Simulation summary

Calculations on C24H20Cl2CuN4O4 [P-1] with r2SCAN+rVV10 shifted to the HSE06 gap yield an index of refraction at 41° to the b-axis for a wavelength of 589 nm of 1.59, a refractive index at 589 nm in a direction 53° from the a axis of 2.09 and a n(589 nm) at 34° from c of 2.25.

Calculations on Eu3SbO6 [R-3] with r²SCAN yield a n(Eu 5d) per atom summed over filled states of 0.9, a Eu 5d-band center vs. E<sub>F</sub> (occupied states) of -4.99 eV, a n(Eu 4f) per atom summed over filled states of 6.7, a Eu 4f-band center vs. E<sub>F</sub> (occupied states) of -0.49 eV, a n(Sb 5s) per atom summed over filled states of 0.7 and a Sb 5s-band center vs. E<sub>F</sub> (occupied states) of -10.16 eV.

With r2SCAN+U shifted to the HSE06 gap, we obtain for åkermanite-type Ba<sub>2</sub>MnGe<sub>2</sub>O<sub>7</sub> a long-wavelength refractive index of 1.75, an electronic contribution to the dielectric constant of 3.05, a real part of the complex refractive index at 589 nm of 1.77, a Δn(λ → ∞) of 0.022, an optical birefringence at 589 nm of 0.022 and a reciprocal dispersive power of 42.

Calculations on LaHI<sub>2</sub> [#160] with r²SCAN yield a r2SCAN band gap without spin-orbit coupling of 3.37 eV.

Calculations on Ba4Ag [Pm-3m] with r²SCAN yield an ε<sub>1</sub> at 633 nm of -6.7 and an Im(ε) at 633 nm of 5.3.

With r2SCAN+U shifted to the HSE06 gap, we obtain for MnCrTeO<sub>6</sub> [#15] a n(589 nm) at 31° from c of 1.92, a refractive index at 589 nm in a direction 28° from the a axis of 2.53 and a refractive index n<sub>b</sub> at 589 nm of 2.46.

Calculations on Rb<sub>2</sub>Au(HF<sub>2</sub>)F<sub>4</sub> [#139] with r²SCAN yield a formation energy per atom of -2.09 eV per atom.

With r2SCAN+rVV10 shifted to the HSE06 gap, we obtain for BaAg<sub>2</sub>SiSe<sub>4</sub> [#121] a long-wavelength refractive index of 2.55, an electronic contribution to the dielectric constant of 6.51, a real part of the complex refractive index at 589 nm of 2.77, a Δn(λ → ∞) of 0.205, an optical birefringence at 589 nm of 0.255 and a direct absorption onset at α = 1 μm⁻¹ of 2.52 eV.

Calculations on TlPbSeI [#160] with r²SCAN yield a r2SCAN band gap without spin-orbit coupling of 1.11 eV.

Calculations on Li<sub>6</sub>WO<sub>6</sub> [#148] with r²SCAN yield a ΔE<sub>hull</sub> of 0.0 meV per atom, a cohesive energy per atom of 4.96 eV per atom, a theoretical density of 4.37 g/cm3 and an E<sub>form</sub> (SOC) of -2.301 eV per atom.

With r²SCAN, we obtain for CaLaCuSi<sub>3</sub> [#69] a free-carrier plasma energy without interband screening of 3.14 eV, a lowest bare plasma energy over all polarisations of 2.26 eV, a lowest plasmon frequency of 14.07 eV, a solar energy absorption of an opaque layer of 54 %, a T<sub>lum</sub> (film thickness 10 nm) of 26 % and a hyperbolic bandwidth of 0.00 eV.

Calculations on LaRu<sub>2</sub>Si<sub>2</sub> [#139] with r²SCAN yield a Ru–Si nearest-neighbor distance of 2.38 angstrom and a La–Ru nearest-neighbor distance of 3.27 angstrom.

With r²SCAN, we obtain for K<sub>2</sub>HfTeO<sub>6</sub> [#225] a m<sub>e</sub>* (DOS) of 0.90 m_0, a N<sub>C</sub> (300 K) of 2.2e+19 cm⁻³, a CB1–CB2 separation of 2.47 eV, an effective mass of a hole (m*<sub>h</sub>) of 2.0 m_0, a hole density-of-states effective mass of 7.7 m_0 and a N<sub>V</sub> (300 K) of 5.4e+20 cm⁻³.

Calculations on Co<sub>3</sub>Ni<sub>2</sub>Ir<sub>2</sub> [#12] with r²SCAN yield an intraband plasma frequency of 4.39 eV, a Fermi-surface rms average of v<sub>F</sub> of 3.50 ×10⁵ m/s, a figure of merit ρ<sub>0λ</sub> of 10.9 ×10⁻¹⁶ Ω m², an ω<sub>p</sub>,min of 4.06 eV, a maximum Drude plasma frequency of 4.56 eV and a product of resistivity and electron mean free path along the most favourable axis of 9.59 ×10⁻¹⁶ Ω m².

With r²SCAN, we obtain for Ba<sub>2</sub>PdGa<sub>7</sub> [#115] a theoretical density of 6.54 g/cm3.

Calculations on Zr<sub>4</sub>W<sub>2</sub>C<sub>3</sub>P<sub>3</sub> [#15] with r²SCAN yield a P 3p-band center vs. E<sub>F</sub> (occupied states) of -3.82 eV.

With r2SCAN+rVV10, we obtain for C<sub>13</sub>H<sub>8</sub>Br<sub>2</sub>ClN<sub>3</sub>O<sub>2</sub> [#2] a H–O nearest-neighbor distance of 1.01 angstrom, a H–N nearest-neighbor distance of 1.02 angstrom, a C–H nearest-neighbor distance of 1.08 angstrom, a C–O nearest-neighbor distance of 1.24 angstrom, a C–N nearest-neighbor distance of 1.29 angstrom and a nearest-neighbour spacing d(C–C) of 1.38 angstrom.

With r2SCAN+rVV10, we obtain for La<sub>2</sub>BiSb [#166] an EFG asymmetry parameter η at the Sb site of 0.00, an unsigned quadrupole coupling constant (QCC) of Sb of 3.62 MHz and a frequency of the uppermost Sb NQR line of 1.09 MHz.

With r²SCAN, we obtain for La2YScS4 [P2/m] a formation energy per atom of -2.29 eV per atom.

Calculations on Ca<sub>2</sub>NiAl<sub>4</sub>Sn<sub>2</sub> [#139] with r²SCAN yield a Ni–Al nearest-neighbor distance of 2.51 angstrom, an Al–Sn nearest-neighbor distance of 2.87 angstrom and a Ca–Sn nearest-neighbor distance of 3.09 angstrom.

With r²SCAN, we obtain for Cu<sub>3</sub>GeSe<sub>3</sub>S [#8] a CIE L* of 55, a CIE a* of 5, a colour coordinate b* of 0.00 and a C* of 5.

With r2SCAN+U+rVV10, we obtain for Rb2MnGeCl6 [Fm-3m] a net spin moment of 0.00 Bohr magnetons per atom.

Calculations on LaYTe6 [Amm2] with r2SCAN+rVV10 yield an Im ε<sub>inter</sub> at ħω = 3 eV of 6.4 and an Im ε<sub>inter</sub> at ħω = 5 eV of 9.2.

Calculations on Sn<sub>3</sub>SbAs<sub>4</sub> [#65] with r²SCAN yield a Bader volume averaged over Sn sites of 22.1 Å3, a Bader volume averaged over Sb sites of 24.2 Å3 and a Bader volume averaged over As sites of 25.4 Å3.